* substrate-free Hf0.5Zr0.5O2 film with a thickness of 16 cation layers, cut parallel to the (011) plane of the polar Pca21 crystal, polar axis c, Hf and Zr in alternate planes, bare: r2SCAN+rVV10 (remark: not checked against measurements; it may have no barrier to the lower form; only metastable) mean cation–anion bond length in cation layer 1 (numbered from the positively polarized face) 2.077 Å, mean cation–anion bond length in cation layer 2 (numbered from the positively polarized face) 2.144 Å, mean cation–anion bond length in cation layer 3 (numbered from the positively polarized face) 2.111 Å, mean cation–anion bond length in cation layer 4 (numbered from the positively polarized face) 2.125 Å, mean cation–anion bond length in cation layer 5 (numbered from the positively polarized face) 2.124 Å, mean cation–anion bond length in cation layer 6 (numbered from the positively polarized face) 2.125 Å
* free-standing (001) slab of tetragonal (P42/nmc) HfO2 with 6 cation layers, indexed on a 3.6 × 3.6 × 5.2 Å cell, with 1 HCl taken up on each face per 25 Å² cell: r2SCAN+rVV10 (remark: not checked against measurements; the film left that phase as it relaxed, and what it became depends on the search) mean cation–anion bond length in cation layer 1 (numbered from the surface, average of the two faces) 2.091 Å, mean cation–anion bond length in cation layer 2 (numbered from the surface, average of the two faces) 2.106 Å, mean cation–anion bond length in cation layer 3 (numbered from the surface, average of the two faces) 2.107 Å
* freestanding (100)-oriented cubic fluorite CeO2 (Fm-3m) film 6 cation layers thick, with 1 × (O added as a peroxide) on each face per 29 Å² cell: r2SCAN+rVV10 (remark: not checked against measurements) mean cation–anion bond length in cation layer 1 (numbered from the surface, average of the two faces) 2.296 Å, mean cation–anion bond length in cation layer 2 (numbered from the surface, average of the two faces) 2.340 Å, mean cation–anion bond length in cation layer 3 (numbered from the surface, average of the two faces) 2.347 Å